Computed values

Crystal & Space group & Case & Functional & Remark & Result \\
\hline
ZnCoLa & P31m & neutral La vacancy (V_La), 27 atoms per supercell, pure elements as reference & AM05 & doubtful: it includes the strain energy of another functional's geometry & energy of formation 4.34 eV \\
Al5NiCo2 & R-3m & - & EAM (force field) & - & elastic stiffness coefficient c44 34.44 GPa; Poisson's ratio ν_H in the Hill approximation 0.301 \\
Na5AsO4Te & P4/nmm & - & HISS & - & calculated electronic band gap 3.73 eV \\
RbLiHgF6 & P312 & - & HSE12s+SOC & doubtful & calculated minimum direct energy gap 0.717 eV \\
Al3Ru4W & I4/mmm & - & MACE-MPA-0 (machine-learned potential) & - & incompressibility 266 GPa \\
InMoNb14 & P4/mmm & neutral H in an interstitial position (H_i), 32 atoms per supercell, pure elements as reference & HSE06 & doubtful: it includes the strain energy of another functional's geometry & energy of formation -0.59 eV \\
Al2Mo5Ti & P-4m2 & substitutional Ge impurity at the Al site (Ge_Al), 1/8 substitution & PBEsol & - & substitution energy E_sub -0.38 eV \\
ScTaCr4 & F-43m & Hf substituting for Sc, 1 in 4 & WC & - & electronic DOS in a window of about ±0.4 eV centered on the Fermi energy 0.662 states/eV per atom \\
In3NAsSb(010) & Cm & 8.2 Å slab & LDA & - & electron affinity χ 4.34 eV \\
AuYO2(11-20) & R-3m & 12.4 Å slab & r2SCAN+D3(BJ) & - & electron affinity χ 1.71 eV \\
CuMgCa & Pbcm & substitutional Al impurity at the Mg site (Al_Mg), 1/8 substitution & HSE06 & - & electronic DOS in a window of about ±0.4 eV centered on the Fermi energy 0.408 states/eV per atom \\
Zn6CdMgO8 & Pm & substitutional N impurity at the O site (N_O) (site 5 of 8), 1/16 substitution & HSE06 & - & calculated maximum bandgap in the neighbourhood of the Fermi energy 1.987 eV; calculated energy separation between the highest filled and lowest empty states 0.000 eV \\